First-principles data

GGA-PBEsol run on tungsten diffusion along the Σ5 (210)[001] symmetric tilt grain boundary in fcc iridium (remark: the same calculation in r2SCAN missed its lab check) finished: Em of the substitutional W–Ir vacancy pair along [001] = 1.71 eV, Em of the substitutional W–Ir vacancy pair along [1-20] = 2.04 eV, W interstitial(cy) migration barrier along [001] = 1.71 eV, W interstitial(cy) migration barrier along [1-20] = 2.09 eV